First-principles data

* zinc-blende CSi, interstitial cobalt atom: r²SCAN with HSE06 band edges (3+/+) charge transition level above the VBM 0.27 eV, (3+/+) charge transition level below the CBM 1.96 eV, (+/0) charge transition level above the VBM 1.41 eV, (+/0) charge transition level below the CBM 0.82 eV, (0/-) charge transition level above the VBM 1.80 eV, (0/-) charge transition level below the CBM 0.43 eV
* ordered Hf0.5Zr0.5O2 (Pc), carbon–lanthanum complex (C_O–La_Zr), alloy in an ordered configuration: r²SCAN (remark: the host may rearrange around C_O–La_Zr(+3)) (3+/+) charge transition level above the VBM 2.01 eV
* ZnAlSbTe (R3m), Mg on Al's site: HSE (0/-) charge transition level above the VBM 0.05 eV, (0/-) charge transition level below the CBM 2.00 eV
* BeO4Zn3 (Pmn2_1), gadolinium substituting for zinc, crystallographic site 2a located at 0, 0.15, 0: HSE (remark: 4f levels left out) (+/0) charge transition level above the VBM 3.43 eV, (+/0) charge transition level below the CBM 0.06 eV
* beta-AgO3V (Cm), strontium substituting for silver, crystallographic site 2a located at 0.3, 0, 0.91: HSE (remark: further charges may be stable) (+/0) charge transition level above the VBM 2.04 eV, (+/0) charge transition level below the CBM 0.81 eV
* CuHfInS4 (Imma), copper vacancy defect: r²SCAN with HSE06 band edges (0/-) charge transition level above the VBM 0.02 eV, (0/-) charge transition level below the CBM 1.28 eV
* h-BN, nitrogen-on-boron antisite defect: PBE0 (+/0) charge transition level above the VBM 2.35 eV
* ordered Hg0.75Cd0.25S (I-42m), lithium substituting for mercury, Wyckoff position 4d (0, 0.5, 0.25): r²SCAN+rVV10 with HSE06 band edges (+/-) charge transition level above the VBM 0.19 eV, (+/-) charge transition level below the CBM 0.63 eV
* AsGa, boron–oxygen complex (B_Ga–O_As): HSE (+/-) charge transition level above the VBM 0.69 eV, (+/-) charge transition level below the CBM 0.66 eV
* AsCuSr (P6_3/mmc), copper vacancy defect: HSE (0/-) charge transition level above the VBM 0.00 eV, (0/-) charge transition level below the CBM 0.54 eV
* AsBePSi (I2_12_12_1), oxygen substituting for phosphorus: HSE (+/-) charge transition level above the VBM 1.23 eV, (+/-) charge transition level below the CBM 0.30 eV
* clinopyroxene ZnSiO3 (C2/c), Cr on Zn's site, site 4e at 0 0.77 0.25: HSE (2+/+) charge transition level above the VBM 0.71 eV, (2+/+) charge transition level below the CBM 4.83 eV, (+/0) charge transition level above the VBM 3.07 eV, (+/0) charge transition level below the CBM 2.47 eV
* ordered Cd0.5Zn0.5GeP2 (I-4), lithium substituting for zinc: r²SCAN with HSE06 band edges (0/-) charge transition level above the VBM 0.03 eV, (0/-) charge transition level below the CBM 1.82 eV
* B4O7Pb (Pmn2_1), bismuth substituting for lead: r²SCAN with HSE06 band edges (remark: further charges may be stable) (+/0) charge transition level above the VBM 4.28 eV, (+/0) charge transition level below the CBM 1.35 eV, (0/-) charge transition level above the VBM 4.99 eV, (0/-) charge transition level below the CBM 0.64 eV
* O5SSn2 (P-42_1c), lithium substituting for tin, on the 8e position, fractional coordinates 0.02, 0.29, 0.76: r²SCAN with HSE06 band edges (0/-) charge transition level above the VBM 1.32 eV, (0/-) charge transition level below the CBM 3.28 eV
* AgGaHg2S4 (I-42m), sulfur vacancy defect: HSE (remark: further charges may be stable) (2+/0) charge transition level above the VBM 0.94 eV, (2+/0) charge transition level below the CBM 0.25 eV
* ordered AgGaTe0.5Se1.5 (C2), selenium vacancy defect, 4c (0.25, 0.23, 0.29): HSE (2+/0) charge transition level above the VBM 0.43 eV, (2+/0) charge transition level below the CBM 0.93 eV, (0/-) charge transition level above the VBM 1.09 eV, (0/-) charge transition level below the CBM 0.28 eV
* Mg2N3P (Cmc2_1), nitrogen vacancy defect, 8b position, fractional coordinates 0.14, 0.2, 0.55: HSE (remark: further charges may be stable) (2+/+) charge transition level above the VBM 0.11 eV, (2+/+) charge transition level below the CBM 4.95 eV, (+/0) charge transition level above the VBM 3.27 eV, (+/0) charge transition level below the CBM 1.80 eV, (0/-) charge transition level above the VBM 3.96 eV, (0/-) charge transition level below the CBM 1.10 eV
* AsRuTa (F-43m), tellurium substituting for arsenic: HSE (+/0) charge transition level above the VBM 1.33 eV, (+/0) charge transition level below the CBM 0.00 eV
* B5Lu3O12 (Pmna), lutetium interstitial: HSE (3+/2+) charge transition level above the VBM 4.78 eV, (3+/2+) charge transition level below the CBM 2.39 eV, (2+/+) charge transition level above the VBM 5.39 eV, (2+/+) charge transition level below the CBM 1.77 eV, (+/0) charge transition level above the VBM 5.89 eV, (+/0) charge transition level below the CBM 1.28 eV
* HgZn2S3 (Fdd2), interstitial H: HSE (+/0) charge transition level above the VBM 2.09 eV, (+/0) charge transition level below the CBM 0.02 eV
* Cu2HgSnTe4 (I-42m), Cu on Hg's site: HSE (0/-) charge transition level above the VBM 0.03 eV, (0/-) charge transition level below the CBM 0.36 eV
* BCuSSe (Cc), magnesium substituting for copper: r²SCAN with HSE06 band edges (+/-) charge transition level above the VBM 1.94 eV, (+/-) charge transition level below the CBM 0.44 eV
* Ba2Se4Si (P2_1/m), aluminum substituting for silicon: r²SCAN+rVV10 with HSE06 band edges (remark: further charges may be stable) (0/-) charge transition level above the VBM 0.95 eV, (0/-) charge transition level below the CBM 2.29 eV